Relaxed structures from a DFT study of Nb on Si's site at the C core of the basal 30° Shockley partial in SiC (P63mc)

They can include metastable forms and reference structures, such as a clean host or a free molecule. Learned potentials proposed many of the starting structures, and made any amorphous part.

The defect in the dipole's cell (C448NbSi447, charge -1), relaxed in r2SCAN:
896
Lattice="19.1785 -20.1684 -0.681 18.2296 20.1684 0.7312 0 0 12.3107" pbc="T T T"
C 19.059 -2.837 0.149
Si 20.821 -2.201 0.126
C 15.409 -0.341 0.057
C 17.265 -17.958 0.196
Si 20.829 -17.332 0.201
C 20.901 -5.355 0.239
Si 19.108 -4.731 0.224
C 24.435 -2.8 0.181
Si 15.495 -2.229 0.18
Si 26.21 -2.137 0.194
C 15.548 -15.437 0.288
C 20.88 -15.441 0.253
Si 19.108 -14.81 0.263
C 19.137 -12.915 0.293
C 24.491 -12.917 0.317
Si 15.583 -12.291 0.326
Si 20.921 -12.289 0.293
C 15.593 -10.409 0.325
C 20.931 -10.398 0.303
Si 17.369 -9.776 0.302
Si 22.712 -9.761 0.324
C 17.366 -7.885 0.283
C 22.707 -7.86 0.316
Si 15.585 -7.267 0.299
Si 20.92 -7.245 0.282
C 15.571 -5.387 0.269
Si 13.79 -4.766 0.311
Si 24.475 -4.696 0.276
C 13.757 -2.885 0.267
C 13.803 -12.907 0.366
Si 26.281 -12.299 0.362
C 10.256 -10.394 0.432
C 26.284 -10.396 0.385
Si 12.036 -9.777 0.379
Si 28.069 -9.765 0.45
C 12.034 -7.899 0.36
Si 10.255 -7.285 0.425
Si 26.285 -7.21 0.391
C 10.25 -5.417 0.443
C 26.282 -5.298 0.357
C 28.066 -7.853 0.476
Si 8.469 -4.801 0.524
Si 29.896 -4.699 0.544
Si 10.213 -2.366 0.524
C 31.673 -5.351 0.598
C 8.45 -2.943 0.591
C 29.94 -2.802 0.604
C 3.218 -2.843 0.678
Si 5.001 -2.217 0.669
Si 31.753 -2.193 0.692
C 10.102 -0.592 0.773
C 5.069 -0.322 0.763
C 31.878 -0.298 0.84
Si 3.322 0.314 0.784
Si 8.561 0.266 0.803
Si 35.418 0.32 0.843
Si 30.141 0.343 0.912
C 3.416 2.206 0.881
C 8.796 2.154 1.013
C 30.2 2.241 1.027
Si 7.016 2.81 0.955
Si 33.736 2.844 0.964
C 7.067 4.706 1.002
Si 5.288 5.348 0.971
Si 28.479 2.971 1.143
Si 10.684 5.302 1.117
Si 32.014 5.372 1.071
C 10.685 7.218 1.122
C 12.488 4.684 1.24
C 28.488 4.825 1.164
Si 26.708 5.42 1.241
C 26.706 7.296 1.234
Si 12.469 7.853 1.199
Si 28.486 7.903 1.176
C 12.463 9.755 1.212
Si 24.926 10.4 1.233
C 24.929 12.28 1.232
Si 12.472 12.923 1.248
C 24.999 2.252 1.313
Si 12.507 2.776 1.328
C 17.864 4.723 1.348
C 23.182 4.752 1.319
Si 16.072 5.344 1.314
Si 21.403 5.371 1.337
C 16.05 7.243 1.275
C 21.383 7.264 1.307
Si 17.826 7.873 1.299
Si 23.152 7.897 1.285
C 17.817 9.764 1.291
C 23.149 9.776 1.27
Si 14.247 10.389 1.259
Si 19.596 10.398 1.294
C 14.253 12.29 1.283
C 19.603 12.292 1.305
Si 17.828 12.914 1.312
Si 23.16 12.911 1.279
C 17.852 14.804 1.346
C 23.175 14.793 1.313
Si 16.082 15.437 1.343
Si 21.412 15.433 1.348
Si 25.075 0.352 1.434
C 14.327 2.172 1.396
C 19.708 2.214 1.419
Si 17.915 2.832 1.413
Si 23.223 2.864 1.367
C 16.131 17.333 1.405
Si 17.922 17.963 1.425
C 23.347 -0.298 1.52
Si 19.81 0.318 1.524
C 17.998 19.859 1.503
C 18.068 -0.326 1.558
Si 14.446 0.26 1.564
C 19.923 -17.959 1.727
Si 18.161 -17.33 1.744
C 16.404 -2.855 1.721
C 21.735 -2.824 1.688
Si 18.155 -2.214 1.675
Si 23.504 -2.182 1.684
C 12.735 -0.434 1.686
C 18.21 -15.44 1.797
Si 16.442 -14.807 1.827
Si 21.782 -14.81 1.803
C 21.811 -12.912 1.831
Si 18.249 -12.292 1.836
C 18.26 -10.405 1.84
Si 20.038 -9.769 1.839
C 14.703 -7.896 1.848
C 20.033 -7.874 1.823
Si 18.25 -7.257 1.815
C 18.232 -5.37 1.776
C 23.585 -5.334 1.817
Si 16.446 -4.746 1.788
Si 21.785 -4.719 1.771
C 27.209 -2.721 1.814
Si 12.851 -2.274 1.817
C 16.468 -12.916 1.857
Si 12.922 -12.278 1.916
Si 23.6 -12.29 1.854
C 12.928 -10.404 1.909
C 23.607 -10.393 1.87
Si 14.705 -9.78 1.869
Si 25.391 -9.756 1.915
C 25.388 -7.845 1.92
Si 12.923 -7.284 1.887
Si 23.598 -7.229 1.86
C 12.915 -5.414 1.872
Si 27.192 -4.654 1.903
Si 9.364 -9.777 1.981
C 9.361 -7.905 1.971
Si 7.587 -7.283 2.037
Si 28.966 -7.223 2.033
Si 11.136 -4.809 1.981
C 11.113 -2.945 2.031
C 7.59 -5.415 2.071
C 28.977 -5.317 2.051
Si 5.833 -4.752 2.125
Si 29.052 -2.16 2.145
Si 32.582 -4.723 2.162
C 5.852 -2.862 2.193
C 32.632 -2.826 2.23
Si 7.63 -2.252 2.162
Si 2.346 -2.208 2.229
Si 34.431 -2.202 2.271
C 7.669 -0.354 2.313
C 2.413 -0.312 2.306
Si 0.662 0.318 2.324
Si 5.946 0.299 2.336
Si 27.636 0.55 2.347
C 34.518 -0.307 2.371
Si 32.76 0.328 2.406
Si 4.323 2.831 2.442
C 29.274 -0.294 2.457
C 6.09 2.191 2.462
C 32.842 2.218 2.499
C 4.378 4.723 2.494
Si 9.763 2.726 2.619
Si 31.09 2.86 2.568
C 9.783 4.65 2.625
C 31.122 4.748 2.616
Si 7.991 5.314 2.562
C 8.002 7.228 2.585
C 27.619 2.368 2.705
Si 29.368 5.417 2.696
C 29.374 7.293 2.706
Si 9.789 7.852 2.651
C 9.785 9.759 2.678
Si 11.568 10.393 2.742
Si 25.851 2.917 2.823
C 25.826 4.79 2.797
Si 13.39 5.323 2.783
Si 24.052 5.396 2.843
C 13.372 7.229 2.751
C 18.72 7.253 2.844
C 24.041 7.281 2.821
Si 15.152 7.862 2.802
Si 20.492 7.883 2.844
Si 25.816 7.903 2.78
C 15.143 9.757 2.803
C 20.485 9.769 2.831
C 25.813 9.775 2.765
Si 16.924 10.392 2.828
Si 22.262 10.403 2.814
C 11.569 12.301 2.771
C 16.931 12.29 2.845
C 22.268 12.29 2.82
Si 15.153 12.914 2.832
Si 20.496 12.915 2.846
C 11.593 2.113 2.858
C 22.359 2.229 2.925
Si 15.23 2.809 2.924
Si 20.577 2.846 2.943
C 15.187 4.706 2.85
C 20.527 4.735 2.887
Si 18.743 5.358 2.88
C 15.178 14.807 2.866
C 20.516 14.801 2.88
Si 18.75 15.435 2.895
C 26.056 -0.247 2.988
Si 22.45 0.334 3.039
C 17.038 2.202 2.959
C 18.792 17.329 2.954
C 15.426 -0.343 3.11
C 20.707 -0.313 3.082
Si 17.158 0.304 3.073
C 19.06 -2.838 3.229
Si 15.503 -2.231 3.25
Si 20.82 -2.201 3.205
Si 11.778 0.2 3.21
C 17.264 -17.958 3.274
Si 20.824 -17.33 3.28
C 20.878 -15.439 3.332
Si 19.107 -14.809 3.341
C 15.576 -5.392 3.345
C 20.901 -5.356 3.318
Si 19.109 -4.732 3.303
C 13.769 -2.902 3.339
C 24.452 -2.787 3.257
Si 26.238 -2.118 3.278
C 15.549 -15.437 3.365
C 13.804 -12.908 3.444
C 19.136 -12.914 3.371
C 24.495 -12.92 3.394
Si 15.583 -12.292 3.404
Si 20.921 -12.289 3.372
C 15.594 -10.411 3.402
C 20.93 -10.398 3.381
Si 17.37 -9.777 3.38
Si 22.712 -9.762 3.402
C 12.034 -7.906 3.438
C 17.368 -7.887 3.36
C 22.707 -7.862 3.395
Si 15.588 -7.271 3.376
Si 20.92 -7.245 3.361
C 26.285 -5.298 3.433
Si 13.796 -4.779 3.389
Si 24.481 -4.689 3.353
C 10.255 -10.395 3.512
C 26.286 -10.4 3.462
Si 12.036 -9.782 3.456
Si 28.069 -9.767 3.527
Si 10.251 -7.302 3.502
Si 26.285 -7.21 3.468
C 10.245 -5.444 3.519
C 28.067 -7.854 3.553
Si 8.477 -4.798 3.602
Si 29.895 -4.7 3.626
Si 10.237 -2.342 3.616
C 31.673 -5.351 3.676
C 8.47 -2.924 3.671
C 29.937 -2.804 3.695
Si 4.985 -2.219 3.748
C 3.208 -2.846 3.756
Si 31.748 -2.188 3.777
C 5.032 -0.324 3.842
C 31.859 -0.294 3.936
Si 3.299 0.315 3.863
Si 8.568 0.251 3.877
Si 35.419 0.32 3.921
Si 30.102 0.351 4.007
C 3.409 2.207 3.961
Si 7.024 2.803 4.032
Si 33.736 2.844 4.042
Si 5.292 5.345 4.047
C 10.205 -0.524 4.142
C 8.801 2.135 4.093
C 30.203 2.239 4.111
C 7.074 4.699 4.079
Si 32.015 5.372 4.149
Si 7.108 7.862 4.119
Si 28.473 2.927 4.229
C 28.484 4.801 4.246
Si 10.695 5.294 4.191
C 10.688 7.213 4.197
C 12.498 4.679 4.308
Si 26.71 5.414 4.319
C 26.707 7.292 4.312
Si 12.471 7.851 4.275
Si 28.485 7.904 4.254
C 12.463 9.754 4.289
C 23.148 9.774 4.348
Si 14.248 10.388 4.336
Si 24.925 10.397 4.313
C 24.927 12.276 4.314
Si 12.472 12.922 4.325
C 24.999 2.261 4.387
Si 12.531 2.776 4.389
Si 23.224 2.865 4.442
C 17.864 4.723 4.425
C 23.181 4.753 4.396
Si 16.073 5.342 4.389
Si 21.402 5.372 4.414
C 16.051 7.242 4.352
C 21.382 7.264 4.384
Si 17.826 7.873 4.376
Si 23.152 7.896 4.362
C 17.817 9.763 4.369
Si 19.596 10.398 4.372
C 14.253 12.29 4.36
C 19.603 12.291 4.384
Si 17.828 12.914 4.39
Si 23.158 12.908 4.357
C 17.852 14.803 4.424
C 23.17 14.789 4.392
Si 16.082 15.437 4.421
Si 21.408 15.431 4.426
Si 25.115 0.369 4.494
C 14.358 2.182 4.471
C 19.708 2.214 4.496
Si 17.916 2.831 4.489
C 16.131 17.332 4.483
Si 17.921 17.963 4.504
C 18.06 -0.324 4.638
C 23.368 -0.289 4.581
Si 14.538 0.283 4.625
Si 19.806 0.318 4.603
C 17.997 19.858 4.583
C 12.847 -0.38 4.699
C 19.923 -17.959 4.806
Si 18.16 -17.33 4.823
Si 21.787 -4.717 4.848
C 16.402 -2.852 4.8
C 21.74 -2.821 4.763
Si 18.154 -2.213 4.754
Si 23.509 -2.174 4.757
C 18.209 -15.441 4.875
Si 16.442 -14.807 4.905
Si 21.784 -14.811 4.88
C 16.467 -12.916 4.936
C 21.813 -12.913 4.909
Si 18.248 -12.292 4.915
Si 23.603 -12.293 4.931
C 18.259 -10.405 4.919
C 23.608 -10.395 4.948
Si 14.707 -9.783 4.947
Si 20.038 -9.769 4.917
C 14.709 -7.903 4.925
C 20.033 -7.874 4.902
Si 18.249 -7.256 4.893
Si 23.599 -7.23 4.936
C 12.932 -5.435 4.948
C 18.231 -5.37 4.855
C 23.586 -5.335 4.891
Si 16.445 -4.745 4.867
C 27.2 -2.731 4.896
Si 12.882 -2.273 4.869
Si 12.922 -12.278 4.994
C 12.929 -10.404 4.988
Si 25.392 -9.758 4.991
C 25.389 -7.846 4.997
Si 12.931 -7.296 4.965
Si 11.158 -4.846 5.035
Si 27.19 -4.657 4.981
C 11.173 -3.019 5.045
Si 9.363 -9.776 5.062
C 9.362 -7.902 5.056
Si 7.588 -7.278 5.115
Si 28.965 -7.225 5.111
C 7.591 -5.407 5.146
C 28.974 -5.321 5.13
Si 5.83 -4.754 5.201
Si 32.584 -4.724 5.239
Si 7.607 -2.251 5.229
Si 29.023 -2.148 5.224
C 5.842 -2.868 5.265
C 32.636 -2.829 5.306
Si 2.347 -2.208 5.311
Si 34.433 -2.202 5.348
C 7.607 -0.359 5.342
C 2.415 -0.313 5.394
C 34.525 -0.308 5.447
Si 0.662 0.318 5.408
Si 5.919 0.301 5.398
C 29.162 -0.263 5.517
Si 32.772 0.329 5.475
C 6.092 2.19 5.537
Si 4.325 2.832 5.519
C 32.845 2.219 5.576
Si 31.094 2.862 5.642
C 4.381 4.723 5.571
Si 8 5.309 5.638
Si 9.797 2.732 5.683
C 9.794 4.652 5.699
C 31.124 4.749 5.694
C 8.005 7.224 5.663
Si 9.791 7.849 5.727
C 27.59 2.372 5.778
Si 29.369 5.419 5.765
C 13.373 7.229 5.827
C 29.375 7.294 5.782
C 9.785 9.757 5.754
C 25.814 9.775 5.843
Si 11.568 10.393 5.819
C 11.569 12.301 5.849
C 10.247 -0.519 5.907
C 11.641 2.151 5.923
Si 25.836 2.928 5.898
C 15.19 4.711 5.93
C 25.82 4.797 5.877
Si 13.391 5.323 5.858
Si 24.049 5.399 5.921
C 18.72 7.253 5.922
C 24.04 7.283 5.899
Si 15.152 7.862 5.879
Si 20.492 7.883 5.921
Si 25.815 7.902 5.857
C 15.143 9.757 5.881
C 20.485 9.769 5.909
Si 16.925 10.392 5.906
Si 22.262 10.402 5.893
C 16.932 12.289 5.923
C 22.268 12.29 5.9
Si 15.153 12.914 5.91
Si 20.496 12.915 5.925
C 15.179 14.806 5.943
C 25.95 -0.285 6.044
C 17.042 2.203 6.039
C 22.362 2.229 6.002
Si 15.239 2.817 6.005
Si 20.579 2.845 6.021
C 20.528 4.735 5.964
Si 18.744 5.358 5.958
C 20.516 14.801 5.96
Si 18.75 15.436 5.974
C 18.792 17.33 6.034
Si 11.886 0.256 6.146
Si 22.462 0.335 6.108
Si 27.59 0.554 6.141
C 15.421 -0.338 6.202
C 20.717 -0.312 6.156
Si 17.159 0.306 6.161
C 19.062 -2.837 6.305
C 24.435 -2.8 6.337
Si 15.504 -2.226 6.331
Si 20.823 -2.2 6.282
Si 26.21 -2.137 6.35
C 17.264 -17.958 6.353
Si 20.828 -17.332 6.358
C 15.548 -15.437 6.444
C 20.88 -15.442 6.409
Si 19.108 -14.81 6.419
C 19.137 -12.915 6.448
Si 20.922 -12.29 6.449
C 17.365 -7.885 6.439
Si 20.92 -7.245 6.438
C 15.571 -5.385 6.423
C 20.902 -5.355 6.394
Si 19.11 -4.731 6.38
Si 24.475 -4.696 6.431
C 13.76 -2.877 6.415
C 13.803 -12.907 6.523
C 24.498 -12.925 6.471
Si 15.583 -12.291 6.483
C 15.593 -10.409 6.483
C 20.931 -10.399 6.459
C 26.286 -10.401 6.539
Si 12.035 -9.779 6.535
Si 17.369 -9.775 6.459
Si 22.713 -9.762 6.479
C 12.033 -7.902 6.516
C 22.708 -7.861 6.472
Si 15.585 -7.266 6.454
Si 26.285 -7.21 6.546
C 26.282 -5.298 6.513
Si 13.789 -4.765 6.464
Si 10.264 -2.319 6.516
C 10.255 -10.395 6.591
Si 28.069 -9.766 6.604
C 28.066 -7.854 6.631
Si 10.254 -7.287 6.584
C 10.252 -5.42 6.594
Si 8.485 -4.78 6.672
Si 29.896 -4.699 6.699
C 8.493 -2.903 6.719
C 31.673 -5.351 6.753
C 3.218 -2.844 6.836
C 29.94 -2.802 6.76
Si 4.999 -2.218 6.828
Si 31.753 -2.193 6.848
Si 8.672 0.241 6.785
C 5.059 -0.325 6.929
Si 3.317 0.313 6.949
C 31.878 -0.298 6.996
Si 35.416 0.32 7.002
C 3.416 2.204 7.038
Si 30.141 0.343 7.068
C 8.848 2.116 7.15
Si 7.049 2.786 7.102
Si 33.735 2.844 7.121
Si 5.3 5.338 7.123
C 30.2 2.241 7.183
C 7.086 4.687 7.154
Si 32.014 5.372 7.228
Si 7.109 7.861 7.196
Si 28.478 2.97 7.298
C 28.488 4.825 7.32
Si 10.697 5.298 7.27
C 10.688 7.216 7.275
Si 28.486 7.903 7.333
C 12.5 4.693 7.389
Si 26.708 5.419 7.397
C 16.051 7.245 7.43
C 26.706 7.295 7.39
Si 12.471 7.854 7.351
Si 23.152 7.897 7.441
C 12.463 9.756 7.366
C 17.817 9.764 7.447
C 23.149 9.776 7.426
Si 14.248 10.389 7.414
Si 24.926 10.401 7.391
C 14.253 12.291 7.438
C 24.929 12.282 7.393
Si 12.473 12.922 7.403
Si 23.16 12.911 7.437
C 14.355 2.19 7.549
C 24.999 2.252 7.469
Si 12.536 2.793 7.468
Si 23.223 2.864 7.523
C 17.865 4.724 7.503
C 23.181 4.752 7.475
Si 16.074 5.345 7.469
Si 21.402 5.371 7.493
C 21.383 7.264 7.463
Si 17.826 7.874 7.454
Si 19.596 10.398 7.45
C 19.603 12.291 7.462
Si 17.828 12.914 7.468
C 17.852 14.804 7.502
C 23.175 14.792 7.473
Si 16.081 15.437 7.499
Si 21.412 15.432 7.505
Si 25.075 0.352 7.59
C 19.709 2.215 7.574
Si 17.917 2.833 7.569
C 16.13 17.333 7.562
Si 17.92 17.963 7.583
C 12.733 -0.354 7.744
C 18.072 -0.324 7.711
C 23.347 -0.298 7.677
Si 14.487 0.292 7.706
Si 19.814 0.318 7.678
C 17.995 19.858 7.665
C 21.736 -2.824 7.844
Si 18.156 -2.213 7.83
Si 23.504 -2.182 7.84
C 19.925 -17.96 7.883
Si 18.163 -17.33 7.9
C 18.231 -5.369 7.932
Si 16.446 -4.744 7.943
Si 21.785 -4.718 7.927
C 16.405 -2.853 7.875
Si 12.85 -2.24 7.942
C 18.211 -15.441 7.952
Si 16.443 -14.807 7.982
Si 21.787 -14.815 7.956
C 16.469 -12.916 8.013
C 21.814 -12.915 7.986
Si 18.249 -12.292 7.992
Si 23.602 -12.292 8.007
C 18.26 -10.405 7.996
C 23.608 -10.394 8.024
Si 14.702 -9.775 8.024
Si 20.038 -9.769 7.994
C 14.697 -7.889 8.002
C 20.033 -7.874 7.979
Si 12.915 -7.272 8.04
Si 18.249 -7.256 7.971
Si 23.598 -7.229 8.015
C 12.902 -5.395 8.02
C 23.585 -5.334 7.972
C 27.209 -2.721 7.97
Si 12.922 -12.277 8.073
C 12.927 -10.402 8.066
Si 9.365 -9.771 8.139
Si 25.392 -9.757 8.067
C 9.364 -7.895 8.132
C 25.388 -7.845 8.074
Si 11.127 -4.753 8.11
Si 27.192 -4.654 8.058
C 11.094 -2.848 8.117
Si 7.593 -7.268 8.193
Si 28.966 -7.223 8.188
C 7.604 -5.392 8.223
C 28.976 -5.317 8.206
Si 5.844 -4.744 8.278
Si 32.582 -4.723 8.317
C 5.88 -2.854 8.34
Si 7.672 -2.241 8.303
Si 29.052 -2.16 8.3
C 32.631 -2.826 8.386
Si 2.351 -2.208 8.387
Si 34.43 -2.202 8.427
C 7.8 -0.353 8.385
C 2.419 -0.313 8.469
C 34.516 -0.307 8.528
Si 0.666 0.318 8.484
Si 6.024 0.29 8.454
Si 27.636 0.55 8.502
C 29.274 -0.294 8.612
Si 32.76 0.328 8.562
C 6.116 2.182 8.608
Si 4.339 2.821 8.592
C 4.386 4.716 8.646
C 32.841 2.217 8.655
Si 31.09 2.86 8.724
Si 7.998 5.311 8.716
C 8.004 7.227 8.741
Si 9.793 2.724 8.767
C 9.79 4.652 8.775
C 31.122 4.748 8.772
Si 9.789 7.853 8.804
C 9.785 9.76 8.832
C 27.619 2.368 8.861
Si 13.393 5.339 8.933
Si 29.368 5.417 8.852
C 13.374 7.24 8.904
C 29.375 7.293 8.863
Si 25.817 7.904 8.935
C 25.815 9.777 8.921
Si 11.568 10.393 8.897
C 11.569 12.301 8.926
C 11.638 2.158 8.995
Si 25.851 2.917 8.979
C 15.188 4.714 9.008
C 20.526 4.735 9.043
C 25.826 4.79 8.953
Si 18.742 5.358 9.037
Si 24.053 5.397 8.998
C 18.719 7.254 9
C 24.042 7.282 8.977
Si 15.153 7.866 8.958
Si 20.492 7.883 8.999
C 15.144 9.76 8.959
C 20.485 9.77 8.987
Si 16.925 10.393 8.984
Si 22.262 10.403 8.97
C 16.932 12.291 9.001
C 22.267 12.291 8.977
Si 15.153 12.914 8.987
Si 20.496 12.916 9.002
C 15.178 14.807 9.021
C 20.517 14.802 9.037
C 26.056 -0.247 9.143
C 17.041 2.204 9.117
C 22.358 2.229 9.081
Si 15.236 2.818 9.086
Si 20.576 2.846 9.1
Si 18.751 15.436 9.052
C 18.795 17.33 9.111
C 20.706 -0.313 9.239
Si 17.161 0.306 9.225
Si 22.449 0.334 9.196
C 15.428 -0.337 9.253
Si 11.857 0.251 9.288
C 17.265 -17.958 9.429
Si 20.833 -17.334 9.433
C 19.058 -2.837 9.385
C 24.452 -2.787 9.413
Si 15.496 -2.228 9.4
Si 20.818 -2.2 9.361
Si 26.238 -2.118 9.434
C 15.549 -15.437 9.521
C 20.883 -15.443 9.485
Si 19.11 -14.811 9.496
C 19.138 -12.916 9.526
C 24.493 -12.919 9.548
Si 20.922 -12.29 9.526
C 20.931 -10.399 9.536
Si 17.369 -9.775 9.535
C 17.365 -7.885 9.515
C 22.707 -7.862 9.549
Si 15.585 -7.267 9.531
Si 20.919 -7.245 9.516
C 15.571 -5.389 9.498
C 20.9 -5.355 9.473
Si 13.79 -4.77 9.532
Si 19.108 -4.731 9.459
Si 24.481 -4.689 9.508
C 13.758 -2.9 9.468
C 13.804 -12.907 9.6
Si 15.583 -12.29 9.559
Si 26.283 -12.3 9.591
C 15.592 -10.407 9.558
C 26.285 -10.396 9.615
Si 12.035 -9.773 9.612
Si 22.712 -9.762 9.556
C 12.033 -7.893 9.593
Si 26.285 -7.21 9.623
C 26.284 -5.298 9.588
C 10.256 -10.391 9.667
Si 28.069 -9.765 9.681
C 28.067 -7.853 9.708
Si 10.257 -7.271 9.655
C 10.259 -5.397 9.668
C 31.672 -5.351 9.832
Si 8.492 -4.762 9.759
Si 29.894 -4.7 9.782
C 8.503 -2.883 9.827
C 29.936 -2.804 9.85
Si 10.268 -2.235 9.755
C 3.225 -2.841 9.909
Si 5.012 -2.216 9.898
Si 31.748 -2.188 9.933
C 10.336 -0.412 9.982
C 5.095 -0.322 9.979
Si 3.337 0.312 10.01
Si 8.677 0.27 10.011
C 31.858 -0.295 10.092
Si 35.42 0.32 10.077
C 3.423 2.203 10.112
Si 30.101 0.351 10.163
C 8.807 2.164 10.239
Si 7.032 2.806 10.18
Si 33.736 2.844 10.197
C 7.071 4.705 10.232
Si 5.292 5.346 10.2
C 30.203 2.239 10.267
Si 10.688 5.309 10.345
Si 32.015 5.373 10.304
Si 28.473 2.927 10.385
C 28.484 4.801 10.401
C 10.685 7.223 10.352
Si 12.47 7.854 10.431
Si 28.486 7.907 10.409
C 12.463 9.756 10.445
C 24.999 2.261 10.543
Si 12.524 2.826 10.522
C 12.499 4.716 10.458
Si 16.071 5.344 10.549
Si 26.71 5.415 10.474
C 16.049 7.244 10.509
C 21.383 7.264 10.54
C 26.708 7.294 10.467
Si 17.825 7.873 10.533
Si 23.152 7.897 10.518
C 17.817 9.764 10.524
C 23.149 9.776 10.503
Si 14.248 10.389 10.492
Si 19.596 10.398 10.528
Si 24.926 10.402 10.466
C 14.253 12.291 10.516
C 19.603 12.292 10.539
C 24.929 12.282 10.465
Si 12.472 12.922 10.481
Si 17.828 12.914 10.546
Si 23.161 12.913 10.511
C 23.177 14.796 10.545
C 14.345 2.189 10.63
Si 17.913 2.832 10.649
Si 23.224 2.865 10.598
C 17.862 4.723 10.582
C 23.181 4.753 10.552
Si 21.403 5.372 10.57
C 17.853 14.804 10.58
Si 16.082 15.437 10.576
Si 21.415 15.434 10.58
C 16.132 17.332 10.638
C 12.901 -0.444 10.736
C 23.367 -0.289 10.737
Si 25.114 0.369 10.65
C 19.705 2.214 10.654
Si 17.922 17.963 10.659
C 17.998 19.858 10.739
C 18.052 -0.323 10.795
Si 14.539 0.28 10.787
Si 19.801 0.317 10.759
C 21.739 -2.821 10.919
Si 18.147 -2.212 10.909
Si 23.508 -2.174 10.912
C 19.928 -17.96 10.959
Si 18.163 -17.331 10.976
C 18.211 -15.441 11.03
Si 21.784 -14.811 11.035
Si 18.248 -7.256 11.048
C 18.228 -5.369 11.009
C 23.586 -5.334 11.046
Si 16.44 -4.744 11.021
Si 21.787 -4.717 11.003
C 16.393 -2.851 10.954
Si 12.888 -2.272 11.019
Si 16.443 -14.808 11.06
C 16.468 -12.916 11.09
C 21.812 -12.913 11.064
Si 12.922 -12.276 11.149
Si 18.249 -12.292 11.069
Si 23.6 -12.29 11.085
C 12.928 -10.401 11.142
C 18.259 -10.405 11.073
C 23.608 -10.393 11.102
Si 14.705 -9.778 11.102
Si 20.038 -9.769 11.071
Si 25.392 -9.756 11.146
C 14.703 -7.894 11.08
C 20.032 -7.874 11.056
Si 12.924 -7.278 11.12
Si 23.598 -7.229 11.091
C 12.92 -5.409 11.102
Si 27.19 -4.657 11.136
C 27.199 -2.731 11.051
Si 9.366 -9.769 11.214
C 9.366 -7.891 11.204
C 25.389 -7.844 11.152
Si 11.146 -4.79 11.203
C 11.14 -2.928 11.245
Si 7.59 -7.274 11.264
Si 28.965 -7.225 11.266
C 7.595 -5.404 11.292
C 28.974 -5.321 11.285
Si 5.838 -4.747 11.355
Si 32.584 -4.724 11.394
C 5.861 -2.858 11.42
Si 7.639 -2.237 11.393
Si 29.023 -2.148 11.379
C 32.636 -2.829 11.461
Si 2.356 -2.207 11.461
Si 34.433 -2.202 11.503
C 2.431 -0.312 11.537
C 7.698 -0.343 11.509
Si 5.975 0.3 11.547
C 34.524 -0.308 11.601
Si 0.672 0.317 11.557
Si 32.772 0.329 11.63
C 29.162 -0.264 11.673
C 6.099 2.193 11.689
C 32.845 2.219 11.731
Si 4.331 2.83 11.672
C 4.381 4.723 11.725
Si 9.718 2.8 11.837
Si 31.094 2.862 11.798
C 31.124 4.749 11.849
Si 7.976 5.337 11.793
C 7.994 7.242 11.818
C 27.59 2.372 11.934
C 9.757 4.699 11.855
Si 29.369 5.42 11.92
C 29.376 7.294 11.936
Si 9.786 7.854 11.884
C 9.784 9.76 11.911
C 11.547 2.311 12.038
C 25.82 4.797 12.032
Si 13.387 5.326 12.018
C 13.371 7.232 11.987
Si 15.151 7.863 12.037
Si 25.817 7.905 12.012
C 15.142 9.758 12.037
C 25.816 9.779 11.997
Si 11.568 10.393 11.976
Si 22.262 10.404 12.047
C 11.569 12.301 12.005
Si 25.837 2.928 12.053
C 15.184 4.709 12.089
C 20.528 4.735 12.12
Si 18.743 5.358 12.114
Si 24.05 5.4 12.076
C 18.72 7.254 12.077
C 24.041 7.284 12.054
Si 20.492 7.883 12.077
C 20.486 9.77 12.064
Si 16.924 10.392 12.061
C 16.931 12.29 12.078
C 22.269 12.292 12.053
Si 15.153 12.914 12.065
Si 20.497 12.916 12.079
C 15.179 14.806 12.098
C 20.519 14.803 12.113
Si 18.752 15.436 12.128
C 25.95 -0.285 12.199
Nb 11.526 0.259 12.177
C 17.033 2.203 12.198
C 22.362 2.229 12.158
Si 15.225 2.812 12.166
Si 20.578 2.845 12.177
C 18.797 17.331 12.187
C 20.714 -0.313 12.312
Si 17.148 0.305 12.323
Si 22.46 0.334 12.263
Si 27.59 0.554 12.296
